Simulation summary

We ran HSE06 on wurtzstannite Cu2ZnSiSe4 and found that its Young's modulus is 76.7 GPa, its shear modulus is 29 GPa, its bulk modulus is 65 GPa and its universal index of elastic anisotropy is 0.23.
We ran r2SCAN+DMFT at 600 K with U = 6.7 eV and a fixed double counting, paramagnetic on Nb2Co [I4/mcm] (u: 6.7, double counting: fixed, bands: r2scan, kelvin: 600) and found that its paramagnet's gap by DMFT is 0.0 eV, its mass enhancement by DMFT is 1.24, its electronic heat capacity coefficient γ by DMFT, per formula unit is 6.8 mJ/(mol K²), its paramagnet's largest lasting local moment along one axis by DMFT is 0.10 μB and its largest instantaneous local moment along one axis by DMFT is 1.77 μB.
When ilmenite-type MnSnO3 [R-3] is calculated with r²SCAN, the density is 6.12 g/cm³, the energy above competing phases is 33 meV/atom and the cohesive energy is 4.88 eV/atom.
When CaGa3 [Pm-3m] is calculated with the RPA on formation and cohesion (on r2SCAN's orbitals), the formation energy by the RPA is -0.25 eV per atom and the cohesive energy by the RPA is 2.68 eV per atom.
We ran r²SCAN on Cu2GaAlSe4 [I-4] and found that its bulk modulus is 71 GPa.
When ordered HgTe0.8Se0.2 [R3m] is calculated with HSE06+D3, the net magnetic moment is 0.00 μB/atom.
When CaIn2Cl4 [Pbam] is calculated with r²SCAN, the volume is 30.9 Å³/atom.
When Cu4P3Se4 [P-1] is calculated with r²SCAN, the volume is 20.1 Å³/atom.
We ran HSE06 with spin-orbit coupling on AcBi3S6 [P21/m] and found that its excess of the least direct gap over the band gap by HSE06 with spin-orbit coupling is 0.13 eV and its narrowing of HSE06's band gap by spin-orbit coupling is 0.68 eV.
When a (001)-oriented surface of CsHS2O7 [P-1] is calculated with r2SCAN+rVV10, the ionization energy is 8.59 eV.
We ran r²SCAN on In2AlAs3 [Cc] and found that its bulk modulus is 63 GPa.
When MgGa2SnN4 [Pc] is calculated with G0W0 from r2SCAN (with r2SCAN's spin-orbit coupling added), the calculated least direct gap by G0W0 with spin-orbit coupling is 2.82 eV and the calculated excess of the least direct gap over the band gap by G0W0 with spin-orbit coupling is 0.00 eV.
We ran r²SCAN on BiNb2O6 [C2/m] and found that its density is 6.37 g/cm³, its energy above competing phases is 115 meV/atom, its cohesive energy is 5.98 eV/atom and its states at Fermi level is 0.13 per eV per atom.
We ran r²SCAN on the (100) surface of RbNaZn3O4 [Cm] and found that its surface energy is 0.64 J/m2.
When a (110)-oriented surface of MnAl3 [I4/mmm] is calculated with r²SCAN, the surface energy is 1.18 J/m2.
When 2H-LiTaS2 [P63/mmc] is calculated with r²SCAN, the formation energy is -1.45 eV/atom.